Calculated properties

Q: What does r²SCAN, harmonic give for Sc3Te2Se2 (C2/m) (element: Sc)?
A: The r2SCAN rms vibrational amplitude of Sc per Cartesian direction at 298 K is 0.095 Å.